First-principles data

crystal; space group; system; theory; result
intermetallic Rh₅Cu; P3̄m1; -; optPBE-vdW; density of states within about 0.2 eV of the Fermi energy 1.298 states/eV per atom
intermetallic Fe₂Pt₂PdNi; P4mm; -; DFT-PBEsol; "density of states within about 0.2 eV of the Fermi energy 1.018 states/eV per atom; spin polarisation near the Fermi level -47.69 %; largest local magnetic moment (spin contribution) 2.894 Bohr magnetons; E_MCA (positive: easy axis, negative: easy plane) 0.872 meV per atom; magnetocrystalline anisotropy energy per unit volume (positive values favor an easy axis) 10.63 MJ/m³; orbital contribution to the magnetic moment of the most magnetic element 0.066 Bohr magnetons"
SnIrSSe₃; Pm; -; optB86b-vdW; density of states within about 0.2 eV of the Fermi energy 0.441 states/eV per atom
intermetallic LaAg₃Al₂; P6/mmm; -; PBEsol+SOC; density of states within about 0.2 eV of the Fermi energy 0.552 states/eV per atom
HfZrTaSe₆ (hafnium zirconium tantalum selenide); R3; -; DFT-r2SCAN; density of states within about 0.2 eV of the Fermi energy 0.404 states/eV per atom
Ca₂Ir₃As₄ (calcium iridium arsenide); P4mm; -1.5% uniaxial strain parallel to [001]; MS2; density of states within about 0.2 eV of the Fermi energy 0.381 states/eV per atom
intermetallic V₂Pt₃; Immm; -; DFT (LDA); density of states within about 0.2 eV of the Fermi energy 0.842 states/eV per atom
Au₂CuPbS₄ (gold copper lead sulfide); I4̄2m; -; rMS-RPBEl; density of states within about 0.2 eV of the Fermi energy 0.603 states/eV per atom
intermetallic HfTa₃V₄; P4/mmm; same cell size and shape as HfTa₃Mo₄; SG4; density of states within about 0.2 eV of the Fermi energy 1.859 states/eV per atom
ZrNbV₂Ge₂ (zirconium niobium vanadium germanide); P4mm; -; DFT-r2SCAN; density of states within about 0.2 eV of the Fermi energy 0.399 states/eV per atom
Co₂AgSb₄ (cobalt silver antimonide); R3̄m; -; DFT-r2SCAN; "density of states within about 0.2 eV of the Fermi energy 0.407 states/eV per atom; G_VRH 32.05 GPa; VRH Young's modulus 86.49 GPa; c11 146.7 GPa; c12 83.38 GPa; c13 69.03 GPa"
cadmium tin nitride; I4₁/amd; -; DFT-HSE06; density of states within about 0.2 eV of the Fermi energy 0.019 states/eV per atom
CaIrSiSn; Cmc2₁; under an applied pressure of 2 GPa; DFT-PBEsol; density of states within about 0.2 eV of the Fermi energy 0.308 states/eV per atom
Ta3NbW2Cu2; Pmm2; -; DFT (LDA); density of states within about 0.2 eV of the Fermi energy 0.861 states/eV per atom
intermetallic NbV₄Ni; F4̄3m; -; HISS; density of states within about 0.2 eV of the Fermi energy 0.942 states/eV per atom
vanadium hemicarbide; I4/mcm; same cell size and shape as V₂B; DFT (LDA); density of states within about 0.2 eV of the Fermi energy 0.566 states/eV per atom